## tetragonal Ga4AgAu3Sr2 [#115]
PBEsol results
density of states within about 0.4 eV of the Fermi level: 0.453 states/eV per atom

## orthorhombic Ga2InP2Sb [#44], (100) face, 8.1 Å slab
HSE06 results
electron affinity: 3.75 eV

## tetragonal Al5Pd4Co [#123]
HISS results
theoretical band gap: 0.00 eV

## hexagonal SnTi2 [#194], substitutional bismuth on the titanium site (11-fold site), site fraction 1/24
vdW-DF3-opt2 results
density of states within about 0.4 eV of the Fermi level: 0.993 states/eV per atom

## GaAl2P2Sb [Imm2], Bi substituting for Sb, 1 in 5
r²SCAN+SOC results
remark: doubtful: it includes the strain energy of another functional's geometry
substitution energy: 0.77 eV

## hexagonal Al3AuIr2Zr3 [#189], (10-10) face, 6.3 Å slab
PBEsol results
work function: 4.08 eV

## trigonal Ga4In2PSb5 [#156]
PBEsol results
lattice constant a: 4.328 Å
lattice constant c: 21.50 Å

## monoclinic WInO4F [#12], neutral oxygen-site vacancy (site 1 of 3), vs. pure elements, 42 atoms/cell
r²SCAN+D3(BJ)-ATM results
formation energy: 4.72 eV

## ScGaAlN3 [Cmc21], neutral Sc-on-Al antisite, 24-atom cell, from the pure elements
r2SCAN results
formation energy: -0.15 eV

## tetrataenite (NiFe), (110) face, 5.2 Å slab
LDA results
density of states within about 0.2 eV of the Fermi level: 1.030 states/eV per atom
spin polarisation near the Fermi level: -58.92 %
largest spin moment on one atom: 2.912 μB

## orthorhombic NiBaSi [#64], (001) face, 11.3 Å slab
PBEsol results
density of states within about 0.2 eV of the Fermi level: 0.890 states/eV per atom

## tetragonal Ga4CuPt3Ca2 [#115], substitutional gold on the copper site, site fraction 1/4
PBEsol results
density of states within about 0.4 eV of the Fermi level: 0.477 states/eV per atom

## Mg7Ga4 [P-6m2], Pb substituting for Ga (11-fold site), 1 in 12
r²SCAN+SOC results
density of states within about 0.4 eV of the Fermi level: 0.286 states/eV per atom

## tetragonal ZnPt3Ba2Si4 [#115], neutral interstitial boron, vs. pure elements, 30 atoms/cell
PET-OMAD-S (machine-learned potential) results
formation energy: 1.02 eV

## trigonal GaInPSb [#156], substitutional tin on the indium site, with 11.1% tin
r²SCAN+D3(BJ) results
density of states within about 0.4 eV of the Fermi level: 0.170 states/eV per atom

## tetragonal Sn7Ir5 [#107], substitutional antimony on the tin site (site 2 of 3), site fraction 1/21
r²SCAN+rVV10 results
substitution energy: 0.10 eV

## tetragonal ZnAgPS4 [#82]
PET-OMat-S+D3(BJ) (machine-learned potential) results
elastic constant C44: 19.76 GPa
Poisson's ratio (Hill average): 0.341
longitudinal speed of sound in a polycrystal: 3.971 km/s
transverse speed of sound in a polycrystal: 1.950 km/s
elastic Debye temperature: 234.6 K

## triclinic MnAg2Cl5 [#1]
PBEsol results
largest spin moment on one atom: 3.476 μB

## tetragonal PtTiBa [#129], (101) face, 11.6 Å slab
HSE06 results
work function: 2.95 eV

## Sn4SSe7 [Cm], sheet, 2 layers
SCAN results
hole mass (harmonic mean over directions): 0.347 m_e

## rhombohedral BiLi2RbCl6 [#148], (11-20) face, 13.1 Å slab
HISS results
remark: doubtful: the cells may differ in a second way, such as a distortion that only some of them made, so their differences needn't come from the stated change
theoretical smallest direct gap: 4.800 eV

## trigonal MoTiW2Te8 [#156]
rVV10 results
density of states within about 0.4 eV of the Fermi level: 0.314 states/eV per atom

## trigonal ScRbGeBr6 [#149], (11-20) face, 3.5 Å slab
PBEsol results
mean distance to the nearest neighbour: 2.578 Å
distance between the film's outermost nuclei: 3.419 Å
shortest distance between two atoms: 2.464 Å

## rhombohedral Ga2In3PSb4 [#160], (11-20) face, 6.6 Å slab
r2SCAN results
surface energy: 0.43 J/m²

## Cu4Cd2Ge2SeSTe6 [Cm]
HSE06 results
volume: 26.9 Å³ per atom

## AlB2-type manganese diboride [#191], substitutional indium on the manganese site, site fraction 1/8
WC results
density of states within about 0.4 eV of the Fermi level: 0.345 states/eV per atom
spin polarisation near the Fermi level: -3.15 %
net spin moment of the cell: 3.392 μB
largest spin moment on one atom: 2.813 μB

## triclinic Bi2RbBr7 [#2], (110) face, 12.7 Å slab
HSE06 results
ionization energy: 6.21 eV

## orthorhombic Rb2Li4SbBi [#25], neutral rubidium-site vacancy (site 2 of 2), 32 atoms per supercell
WC results
remark: doubtful
net spin moment of the cell: 0.339 μB
largest spin moment on one atom: 0.051 μB

## tetragonal InAu4Sc5 [#123], (101) face, 6.6 Å slab
PBEsol results
work function: 3.67 eV

## tetragonal ScGdGe [#139], (100) face, 4.2 Å slab
HSE06 results
magnetic moment: 2.67 μB per atom

## Sr2Au4InSn3 [P-4m2], Al substituting for In, 1 in 4
PET-OMat-S (machine-learned potential) results
substitution energy: -0.17 eV

## CaCu2In [Pmma], (001) surface, 14.3 Å film
PET-OMat-S (machine-learned potential) results
surface energy: 0.56 J/m²